Nb3Ru4In (R-3m), copper atom occupying a ruthenium lattice site (Cu_Ru) (next to 1 In, 7 Nb and 6 Ru), site fraction 1/16
functional: r²SCAN
cell parameter a: 4.476 Å
cell length c: 21.93 Å
mean distance between the dopant and its 14 nearest neighbours: 2.904 Å
ΔV/V (per-atom volumes): -0.215 %

(11-20) MgHg3Te4 surface (R3m), 6.9 Å thick
functional: PET-OMAD-S (machine-learned potential)
surface energy per unit area: 0.2 J m-2

GeS2 (germanium(IV) sulfide) (Fdd2), tin atom occupying a germanium lattice site (Sn_Ge) (site 1 of 2), site fraction 1/12
functional: HSE06
remark: doubtful: two programs disagree under PBEsol
cell parameter a: 10.98 Å
cell length c: 8.310 Å
ΔV/V (per-atom volumes): 1.240 %

MnSn2 (manganese distannide) (I4/mcm)
functional: r²SCAN
DOS near EF (about ±0.4 eV): 0.587 states/eV per atom
spin polarization around the Fermi energy: -36.05 %
maximum site-projected spin moment: 3.772 Bohr magnetons
expt.: ordered moment = 2.36 μB (CuAl2 (C16) type, for Mn, 77 K, neutron diffraction)

SnSi7 (P21/m), indium atom occupying a tin lattice site (In_Sn), site fraction 1/8
functional: rVV10
DOS near EF (about ±0.4 eV): 0.143 states/eV per atom

Sr2CaPd4In3 (C222), potassium atom occupying a strontium lattice site (K_Sr), site fraction 1/6
functional: PBEsol
DOS near EF (about ±0.4 eV): 0.534 states/eV per atom

TaMoS4 (Pmma), sheet, 2L
functional: LDA
E_vac − EF: 6.3 eV

V3Cr2 (I4/mmm), copper atom occupying a chromium lattice site (Cu_Cr), site fraction 1/10
functional: r²SCAN
cell parameter a: 2.909 Å
cell length c: 14.64 Å
mean distance between the dopant and its 8 nearest neighbours: 2.567 Å
ΔV/V (per-atom volumes): 0.139 %

(100) BaFeSi3 surface (I4mm), 6.4 Å thick
functional: PBEsol+SOC
DOS near EF (about ±0.2 eV): 0.774 states/eV per atom
maximum site-projected spin moment: 1.689 Bohr magnetons
magnitude of the largest atomic orbital magnetic moment: 0.094 Bohr magnetons

In2GaBP4 (Pm), neutral phosphorus vacancy (V_P) (site 1 of 4), 32-atom supercell
functional: HSE06
calculated widest gap in the density of states around EF: 0.547 eV
calculated HOMO-LUMO gap: 0.000 eV

LaTe2S, neutral Te vacancy in a sheet, 32-atom cell
functional: r²SCAN
DOS near EF (about ±0.4 eV): 0.156 states/eV per atom

CaLaAuCu (F-43m), neutral Au vacancy, 32-atom cell, from the pure elements
functional: HSE06
remark: doubtful: it includes the strain energy of another functional's geometry
formation energy: 1.9 eV

B1 scandium monosulphide
functional: vdW-DF2
DOS near EF (about ±0.4 eV): 0.672 states/eV per atom

SrCaIn2Al2TeSe7 (P1)
functional: PBEsol
mixing enthalpy with respect to P422 SrCaIn2Al2Te8 and P422 SrCaIn2Al2Se8: 6.976 meV per atom

URuGa5 (P4/mmm), neutral antisite ruthenium on the gallium sublattice (Ru_Ga) (11-fold site), 28-atom cell, μi = μi(pure element)
functional: PET-OMat-S (machine-learned potential)
formation energy: 1.4 eV

(110) CoNiCu3Al5 surface (P4mm), 8.2 Å thick
functional: LDA
remark: doubtful: it includes the strain energy of another functional's geometry
surface energy per unit area: 1.6 J m-2

(100) LaHfNbN3 surface (P21/m), 5.6 Å thick
functional: HSE06
DOS near EF (about ±0.2 eV): 0.313 states/eV per atom

(0001) CoPt2Al4 surface (R-3m), 20.3 Å thick
functional: PBEsol
remark: doubtful
E_vac − EF: 4.2 eV

Pb8SSe7 (Pmmm), neutral antisite sulfur on the selenium sublattice (S_Se) (site 3 of 4), 32-atom cell, μi = μi(pure element)
functional: HSE06
remark: doubtful: it includes the strain energy of another functional's geometry
formation energy: 0.2 eV

RbSrSb (P4/nmm), (100) surface, 8.4 Å film
functional: HSE06
calculated E_gap: 1.1 eV

(110) CaAlSi surface (I41md), 13.4 Å thick
functional: PBEsol
E_vac − EF: 3.7 eV

MgScGaSe4 (P222)
functional: r²SCAN
shear sound speed (polycrystalline): 1.773 km s⁻¹
Debye temperature from elastic constants: 196.7 K

(100) η-AuSn4 surface (Ccce), 9.8 Å thick
functional: PBEsol
surface energy per unit area: 0.7 J m-2

YNiGe (Pnma), lanthanum atom occupying an yttrium lattice site (La_Y), site fraction 1/8
functional: r²SCAN
cell parameter a: 7.009 Å
unit-cell edge length b: 4.235 Å
cell length c: 7.258 Å
mean distance between the dopant and its 16 nearest neighbours: 3.223 Å
ΔV/V (per-atom volumes): 1.842 %